First-principles data

PtAgZn2 (Fm-3m) / AM05 / density of states within about 0.2 eV of the Fermi level: 0.290 states/eV per atom / mean Fermi velocity: 11.61 10⁵ m/s